Calculations on a (100)-oriented surface of tetragonal Al1 In2 Sc5 in I4/mmm, No. 139 (8.9 Å film) with r2SCAN+D3(BJ)-ATM yield a work function of 3.5 eV.
With HSE06, we obtain for a (100)-oriented surface of monoclinic Al2 Ge1 Mg1 O6 in C2/c, No. 15 (7.9 Å film) an ionization energy of 8.5 eV.
With r2SCAN, we obtain for the neutral V_Zr defect (4-fold site) in triclinic Ge1 Zr3 in P1, No. 1 (32-atom cell, Zr-rich) a formation energy of 3.0 eV.
With HSE06, we obtain for a (111)-oriented surface of cubic thallium hexachloroplatinate (Tl2PtCl6) in Fm-3m, No. 225 (16.8 Å film) a surface energy per unit area of 0.0 J m-2.
With HSE06, we obtain for a (11-20)-oriented surface of rhombohedral In1 Ni1 O3 in R3c, No. 161 (7.8 Å film) an electron affinity χ of 6.1 eV.
With PBE0, we obtain for the neutral Fr_i defect in trigonal At1 Fr1 Mn1 O6 in P312, No. 149 (27-atom cell) (remark: not the ground state; doubtful) a calculated largest spacing between adjacent energy levels near the Fermi level of 1.202 eV.
With r2SCAN, we obtain for a (010)-oriented surface of orthorhombic silicon disulfide (SiS2) in Pna21, No. 33 (11.6 Å film) an ionization energy of 6.9 eV.
With HLE17, we obtain for the Se_Cl defect in cubic potassium hexachloromanganate(IV) (K2MnCl6) in Fm-3m, No. 225 (1 in 24) (remark: doubtful: the moment doesn't fit the electron count, so bands are partly filled on this k-mesh) a calculated largest spacing between adjacent energy levels near the Fermi level of 0.759 eV and a calculated gap between the highest occupied and lowest unoccupied levels of 0.000 eV.
With BEEF-vdW, we obtain for a (100)-oriented surface of orthorhombic Ag1 Ga1 Sc1 in Immm, No. 71 (8.9 Å film) a work function of 4.4 eV.
With LAK, we obtain for the (111) surface of Rb2PdI6 in Fm-3m (19.1 Å film) an ionization energy of 5.7 eV.
Calculations on a (100)-oriented surface of orthorhombic scandium tantalate (ScTaO4) in Pmn21, No. 31 (3.9 Å film) with rMS-RPBEl yield a calculated E_g^dir of 5.231 eV.
Calculations on a (100) slab of Mg1 Rh2 Zn2 (about 14 Å thick (on the ordered crystal's own axes), with Al for the outermost Zn) with HSE06 yield a calculated E_g of 0.0 eV.
With SOGGA, we obtain for the (100) surface of MgCuZn2Se4 in I-42m (14.0 Å film) (remark: doubtful: it includes the strain energy of another functional's geometry) a surface energy per unit area of 0.5 J m-2.
Calculations on a (11-20)-oriented surface of rhombohedral Be1 S2 Se2 Zn3 in R3m, No. 160 (7.6 Å film) with r2SCAN yield a surface energy per unit area of 0.5 J m-2.
With r2SCAN, we obtain for the neutral V_Ba defect (site 1 of 2) in trigonal Ba3 Ni1 O9 Ru2 in P-3m1, No. 164 (30-atom cell) (remark: not the ground state; doubtful) a total spin magnetic moment of the cell of 3.998 Bohr magnetons and a largest local spin magnetic moment μ_spin of 1.481 Bohr magnetons.
Calculations on the (110) surface of W2Co3Pt4 in C2/m (10.3 Å film) with HSEsol yield a density of states within about 0.2 eV of the Fermi energy of 0.322 states/eV per atom, a spin polarization ratio near the Fermi energy of 3.15 % and a largest local spin magnetic moment μ_spin of 2.053 Bohr magnetons.
With HSE06, we obtain for hexagonal Ga1 Pt1 U1 in P-62m, No. 189 a magnetization M of 0.8 μ_B/atom. Experiment gives it a saturation moment per atom of 0.4 μB (Fe2P type, polycrystal, 4.2 K, spontaneous moment).
With MACE-MPA-0 (machine-learned potential), we obtain for a (001)-oriented surface of orthorhombic Cu1 Ni2 Ti1 in Pmmn, No. 59 (4.4 Å film) a surface energy per unit area of 1.7 J m-2.
With mBEEF, we obtain for monoclinic Ba1 Ca1 In2 Rh4 in P2/m, No. 10 (remark: doubtful: it includes the strain energy of another functional's geometry) a mixing energy relative to BaRh2In and CaRh2In in the R-3m structure of 10.57 meV per atom.
With HSE06, we obtain for a (0001)-oriented surface of rhombohedral Co3 Ga4 in R-3m, No. 166 (19.2 Å film) (remark: doubtful: it includes the strain energy of another functional's geometry) a surface energy per unit area of 1.5 J m-2.
Calculations on the neutral V_Ag defect (site 2 of 3) in tetragonal Ag4 Ba2 Ge3 Sn1 in P-4m2, No. 115 (40-atom cell) with r2SCAN yield a density of states within about 0.4 eV of the Fermi energy of 0.499 states/eV per atom.
Calculations on the neutral V_Ti defect (next to 6 N) in tetragonal C1 N2 Ti3 in P4/nmm, No. 129 (48-atom cell) with r2SCAN yield a density of states within about 0.4 eV of the Fermi energy of 0.299 states/eV per atom.
Calculations on the Cd_Au defect in hexagonal Au3 Co2 Ti3 in P-62m, No. 189 (1 in 9) with HSE06 yield a density of states within about 0.4 eV of the Fermi energy of 0.394 states/eV per atom.
With PBEsol, we obtain for monoclinic Eu2 In1 Zn3 in Cm, No. 8 a formation energy per atom of -0.4 eV per atom.